DFT results

- ordered W$_{0.5}$Mo$_{0.5}$ (Cmme), (110) slab, 5.1 Å slab: DFT-PBEsol mean distance to the nearest neighbour 2.496 Å, distance between the film's outermost nuclei 3.479 Å, shortest distance between two atoms 2.479 Å
- Al$_{2}$Cu (Immm), (001) slab, 4.1 Å slab: DFT-PBEsol mean distance to the nearest neighbour 2.697 Å, distance between the film's outermost nuclei 2.727 Å, shortest distance between two atoms 2.697 Å
- HfVSe$_{4}$ (P2/m), isolated sheet, layer number N = 1: PBE+D3(BJ) mean distance to the nearest neighbour 2.559 Å, height between the outermost atoms 3.253 Å, lattice constant a 3.535 Å, lattice constant b 6.143 Å
- FeCo$_{2}$Ni (I$\bar{4}$m2), (100) slab, 5.2 Å slab: DFT-PBEsol mean distance to the nearest neighbour 2.420 Å, distance between the film's outermost nuclei 3.432 Å, shortest distance between two atoms 2.392 Å
- CoNiB (Ima2), (010) surface, 7.4 Å film: DFT-PBEsol mean distance to the nearest neighbour 1.994 Å, distance between the film's outermost nuclei 6.395 Å, shortest distance between two atoms 1.917 Å
- InAs, (110)-oriented film, thickness ≈ 9 Å, Sb substituted for the outermost As: DFT-PBEsol mean distance to the nearest neighbour 2.650 Å, height between the outermost atoms 7.529 Å, distance from a replaced site to the nearest atom of the rest of the film 2.763 Å
- PbHgSe$_{2}$ (R3m), isolated sheet, 3 monolayers: r²SCAN+D3(BJ) mean distance to the nearest neighbour 2.705 Å, height between the outermost atoms 21.31 Å, mean spacing of the layers 8.095 Å
- t-HfO$_{2}$, (100) slab, 3.6 Å slab: DFT-PBE mean distance to the nearest neighbour 2.003 Å, distance between the film's outermost nuclei 1.902 Å, shortest distance between two atoms 2.003 Å
- Mg3Au, (0001) film, about 8 Å thick, with Hg for the outermost Mg: DFT-PBEsol mean distance to the nearest neighbour 2.738 Å, height between the outermost atoms 7.298 Å, distance from a replaced site to the nearest atom of the rest of the film 2.858 Å
- CrNiTe2 (Imm2), (010) surface, 5.7 Å film: DFT-PBE mean distance to the nearest neighbour 2.647 Å, distance between the film's outermost nuclei 5.503 Å, shortest distance between two atoms 2.544 Å
- ordered Cd$_{0.8}$Zn$_{0.2}$Te (R3m), (11$\bar{2}$0) slab, 6.8 Å slab: DFT-r2SCAN mean distance to the nearest neighbour 2.738 Å, distance between the film's outermost nuclei 5.050 Å, shortest distance between two atoms 2.585 Å
- YAs, (001) film, about 12 Å thick, with Sc for the outermost Y: DFT-PBE mean distance to the nearest neighbour 2.780 Å, height between the outermost atoms 8.727 Å, distance from a replaced site to the nearest atom of the rest of the film 2.668 Å
- MgZnSe2 (P63mc), (10-10) surface, 3.6 Å film: DFT-PBE mean distance to the nearest neighbour 2.427 Å, distance between the film's outermost nuclei 2.440 Å, shortest distance between two atoms 2.392 Å
- ordered Ga$_{0.25}$Al$_{0.75}$N (Cm), (010) slab, 6.3 Å slab: DFT-PBEsol mean distance to the nearest neighbour 1.831 Å, distance between the film's outermost nuclei 4.776 Å, shortest distance between two atoms 1.789 Å
- KNaGeF6 (F-43m), (110) surface, 11.7 Å film: DFT-PBE mean distance to the nearest neighbour 1.980 Å, distance between the film's outermost nuclei 11.28 Å, shortest distance between two atoms 1.795 Å
- CoNi$_{2}$ (P$\bar{3}$m1), (0001) slab, 12.0 Å slab: DFT-PBEsol mean distance to the nearest neighbour 2.433 Å, distance between the film's outermost nuclei 9.967 Å, shortest distance between two atoms 2.424 Å
- Co2B (I4/mcm), (101) surface, 4.8 Å film: DFT-PBEsol mean distance to the nearest neighbour 2.048 Å, distance between the film's outermost nuclei 3.509 Å, shortest distance between two atoms 2.021 Å
- monoclinic CaC$_{2}$-II, (010) slab, 4.1 Å slab: DFT-r2SCAN mean distance to the nearest neighbour 1.651 Å, distance between the film's outermost nuclei 2.983 Å, shortest distance between two atoms 1.251 Å
- TiNbSi$_{4}$ (F222), (110) slab, 6.2 Å slab: DFT-PBEsol mean distance to the nearest neighbour 2.439 Å, distance between the film's outermost nuclei 5.554 Å, shortest distance between two atoms 2.368 Å
- wurtzite GaAs (P6$_{3}$mc), (10$\bar{1}$0) slab, 10.4 Å slab: DFT-PBEsol mean distance to the nearest neighbour 2.432 Å, distance between the film's outermost nuclei 8.645 Å, shortest distance between two atoms 2.377 Å
- Ni2Ge (Pnma), (010) surface, 7.6 Å film: DFT-PBEsol mean distance to the nearest neighbour 2.352 Å, distance between the film's outermost nuclei 6.013 Å, shortest distance between two atoms 2.321 Å
- orthorhombic CaTiO$_{3}$, (100) slab, 10.9 Å slab: DFT-PBEsol mean distance to the nearest neighbour 1.945 Å, distance between the film's outermost nuclei 10.04 Å, shortest distance between two atoms 1.761 Å
- BAlAsSb (R3m), (11$\bar{2}$0) slab, 5.8 Å slab: DFT-PBE mean distance to the nearest neighbour 2.212 Å, distance between the film's outermost nuclei 4.508 Å, shortest distance between two atoms 2.032 Å
- NiCuAl$_{2}$ (P4/mmm), (110) slab, 4.1 Å slab: DFT-PBEsol mean distance to the nearest neighbour 2.464 Å, distance between the film's outermost nuclei 2.148 Å, shortest distance between two atoms 2.435 Å